DFT results

Calculations on an O atom (bonded to 2 In and 1 Ga at 1.90 to 2.12 Å) in amorphous InGaZnO4 of low density (5.24 g/cm³) (defect-free, quenched sample 4) with HSE06 on r2SCAN geometries (remark: such values missed their lab check; a learned potential made the glass) yield a C_Q(¹⁷O) of 3.71 MHz.
Calculations on an O atom (bonded to 1 Ga and 3 Zn; 3.20 Å from the defect) at interstitial H (charge -1; as H on metal; nearest metals Zn at 1.6 Å, Zn at 1.8 Å, Zn at 2.6 Å, Ga at 2.9 Å and Zn at 3.2 Å) in amorphous oxide of Ga and Zn in the atomic ratio 1:5 with HSE06 on r2SCAN geometries (remark: such values missed their lab check; a learned potential made the glass; usually not the lowest form at this charge) yield a C_Q(¹⁷O) of 2.74 MHz.
With r2SCAN, we obtain for an O atom (bonded to 4 In; 3.38 Å from the defect) at an O vacancy (charge +2; the missing O was bonded to 3 In and 1 Ga; nearest metals In at 2.2 Å, In at 2.4 Å, Ga at 2.6 Å, In at 2.8 Å and In at 3.8 Å) in non-crystalline In–Ga–Zn oxide with [In]:[Ga]:[Zn] = 4:1:1 (remark: such values missed their lab check; a learned potential made the glass) a C_Q(¹⁷O) of -2.51 MHz and an electric-field-gradient (EFG) asymmetry η of 0.65.
Calculations on an O atom (bonded to 3 In and 1 Zn; 2.87 Å from the defect) at interstitial H (charge +1; as a hydroxyl; nearest metals Ga at 2.3 Å, Zn at 2.5 Å, In at 2.7 Å, Ga at 2.7 Å and Zn at 2.8 Å) in non-crystalline In–Ga–Zn oxide with [In]:[Ga]:[Zn] = 2:1:1 with LAK on r2SCAN geometries (remark: such values missed their lab check; a learned potential made the glass) yield a C_Q(¹⁷O) of 2.17 MHz.
With HSE06 on r2SCAN geometries, we obtain for an O atom (neighbours Ga at 1.89 Å (which has 5 O), In at 2.11 Å (6 O), In at 2.14 Å (5 O); 2.81 Å from the defect) at an O vacancy holding one H (charge -1; as H on metal; the missing O was bonded to 1 In and 2 Ga; nearest metals Ga at 1.9 Å, In at 2.0 Å, Ga at 2.4 Å, Ga at 3.4 Å and Ga at 3.6 Å) in amorphous oxide of In and Ga in the atomic ratio 1:5 (remark: such values missed their lab check; a learned potential made the glass; metals trap two of the electrons, and in HSE06 such forms are almost never as stable as charge +1) a C_Q(¹⁷O) of 3.46 MHz and an electric-field-gradient (EFG) asymmetry η of 0.57.
Calculations on an O atom (bonded to 1 Ga and 3 Zn; 2.85 Å from the defect) at an O vacancy holding one H (charge -1; as H on metal; the missing O was bonded to 1 Ga and 2 Zn; nearest metals Zn at 1.6 Å, Zn at 1.7 Å, Zn at 2.1 Å, Zn at 2.2 Å and Zn at 3.3 Å) in non-crystalline In–Ga–Zn oxide with [In]:[Ga]:[Zn] = 1:1:4 with HSE06 on r2SCAN geometries (remark: such values missed their lab check; a learned potential made the glass; it may ionize in a larger cell; metals trap two of the electrons, and in HSE06 such forms are almost never as stable as charge +1; includes a lasting rearrangement of the glass) yield a C_Q(¹⁷O) of 2.43 MHz.
Calculations on an O atom (bonded to 1 In and 2 Ga; 3.22 Å from the defect) (the higher in coupling of 2 such) at an O vacancy holding one H (charge +1; as H on metal; the missing O was bonded to 1 In and 2 Ga; nearest metals Ga at 1.9 Å, Ga at 2.0 Å, In at 2.3 Å, In at 3.3 Å and Ga at 3.5 Å) in amorphous oxide of In and Ga in the atomic ratio 1:2 with r2SCAN (remark: such values missed their lab check; a learned potential made the glass) yield a C_Q(¹⁷O) of 4.58 MHz and an electric-field-gradient (EFG) asymmetry η of 0.73.
Calculations on an O atom (bonded to 3 In and 1 Zn; 2.48 Å from the defect) at an O vacancy holding two H (charge 0; as two H on metals; the missing O was bonded to 2 In and 1 Ga; nearest metals Ga at 1.8 Å, In at 2.1 Å, In at 2.4 Å, Ga at 3.4 Å and Zn at 3.5 Å) in non-crystalline In–Ga–Zn oxide with [In]:[Ga]:[Zn] = 3:1:2 with r2SCAN (remark: such values missed their lab check; a learned potential made the glass) yield a C_Q(¹⁷O) of 3.95 MHz and an electric-field-gradient (EFG) asymmetry η of 0.44.
Calculations on an O atom (bonded to 1 Ga and 2 Zn at 1.83 to 1.98 Å) in amorphous In-Ga-Zn oxide (In:Ga:Zn = 1:3:6) (defect-free, quenched sample 4) with HSE06 on r2SCAN geometries (remark: such values missed their lab check; a learned potential made the glass) yield a C_Q(¹⁷O) of 5.95 MHz.
Calculations on an O atom (bonded to 1 In, 1 Ga and 1 Zn; to 1 In, 1 Ga and 2 Zn without the defect; 2.53 Å from the defect) at an O vacancy holding one H (charge +1; as H on metal; the missing O was bonded to 2 In, 1 Ga and 1 Zn; nearest metals In at 2.1 Å, In at 2.2 Å, Ga at 2.2 Å, Zn at 2.6 Å and Zn at 3.6 Å) in non-crystalline In–Ga–Zn oxide with [In]:[Ga]:[Zn] = 1:3:2 with r2SCAN (remark: such values missed their lab check; a learned potential made the glass) yield a C_Q(¹⁷O) of 4.16 MHz and an electric-field-gradient (EFG) asymmetry η of 0.40.
With r2SCAN, we obtain for an O atom (bonded to 1 In, 1 Ga and 1 Zn at 1.80 to 2.11 Å) in non-crystalline In–Ga–Zn oxide with [In]:[Ga]:[Zn] = 5:1:6 (defect-free, quenched sample 4) (remark: such values missed their lab check; a learned potential made the glass) a C_Q(¹⁷O) of 4.19 MHz and an electric-field-gradient (EFG) asymmetry η of 0.55.
Calculations on an O atom (bonded to 1 In, 1 Ga and 1 Zn; 3.59 Å from the defect) at an O vacancy (charge 0; the missing O was bonded to 1 In and 2 Zn; nearest metals In at 1.8 Å, Zn at 1.8 Å, Zn at 2.2 Å, Zn at 2.8 Å and In at 3.4 Å) in non-crystalline In–Ga–Zn oxide with [In]:[Ga]:[Zn] = 1:1:2 with HSE06 on r2SCAN geometries (remark: such values missed their lab check; a learned potential made the glass) yield a C_Q(¹⁷O) of 4.66 MHz.
Calculations on an O atom (bonded to 2 In and 1 Zn at 1.86 to 2.09 Å) in non-crystalline In–Ga–Zn oxide with [In]:[Ga]:[Zn] = 2:1:2 (defect-free, quenched sample 1) with r2SCAN with semicore states (remark: such values missed their lab check; a learned potential made the glass) yield a C_Q(¹⁷O) of 4.25 MHz.
With LAK on r2SCAN geometries, we obtain for an O atom (bonded to 4 In at 2.12 to 2.22 Å) in amorphous oxide of In and Zn in the atomic ratio 2:1 (defect-free, quenched sample 1) (remark: such values missed their lab check; a learned potential made the glass) a C_Q(¹⁷O) of -2.41 MHz.
Calculations on an O atom (bonded to 3 In and 1 Ga; to 2 In and 1 Ga without the defect; 2.71 Å from the defect) at interstitial H (charge -1; as H on metal; nearest metals Ga at 1.5 Å, In at 2.3 Å, In at 2.5 Å, In at 3.3 Å and Ga at 3.4 Å) in amorphous oxide of In and Ga in the atomic ratio 3:1 with HSE06 on r2SCAN geometries (remark: such values missed their lab check; a learned potential made the glass; usually not the lowest form at this charge; includes a lasting rearrangement of the glass) yield a C_Q(¹⁷O) of 3.69 MHz.
With r2SCAN, we obtain for an O atom (bonded to 3 In; 1.58 Å from the defect) at interstitial H (charge +1; as a hydroxyl; nearest metals Ga at 2.4 Å, In at 2.6 Å, In at 2.9 Å, In at 2.9 Å and In at 3.1 Å) in amorphous In-Ga-Zn oxide (In:Ga:Zn = 3:2:1) (remark: such values missed their lab check; a learned potential made the glass; includes a lasting rearrangement of the glass) a C_Q(¹⁷O) of 2.76 MHz and an electric-field-gradient (EFG) asymmetry η of 0.03.